Computed values

- low-cristobalite SiO2(101) (single-silanol coverage: 4.9 nm⁻²), band of the rock of CH3 bonded to N (the 4th highest in wavenumber of 5 such; 4 modes per cell) at the reacting site after the step O-H* + SiMe2(NMe2)2 → O-SiMe(NMe2)2* + CH4, 1.6 nm² surface cell: GGA-PBEsol (remark: such values missed their lab check in r2SCAN+rVV10; the product may have lower forms) harmonic wavenumber (intensity-weighted mean) 1062 cm-1
- Si(100)-(2×1) surface made up of H–Si–Si–OH dimers with all OH groups on one side of the row, band of the O-H stretch of OH bonded to Si (one mode per cell) at the reacting site after the step O-H* + MoO2Cl2 → O-MoO2Cl* + HCl, 1.2 nm² surface cell: r2SCAN+rVV10 (remark: the product may have lower forms) harmonic wavenumber 3782 cm-1, anharmonic wavenumber (Morse estimate) 3593 cm-1, harmonic wavenumber with D in place of H 2754 cm-1
- β-Si3N4(0001) with 6.0 Cl and 6.0 NH per nm², band of the bend of NH bonded to two Si (mixed with the antisymmetric Si-N stretch of NH bonded to two Si; 9 modes per cell), 1.5 nm² surface cell: rev-vdW-DF2 (remark: such values missed their lab check in r2SCAN+rVV10) harmonic wavenumber (intensity-weighted mean) 1157 cm-1